Computed values

As measured, unstrained InP (F-43m) has a hole mass of 0.64 m_e. PBE+D3(BJ) predicts that zinc-blende InP in F-43m (+2.4% [111] uniaxial strain, lateral dimensions fixed) has a harmonic mean of the directional hole effective masses of 0.100 m_0.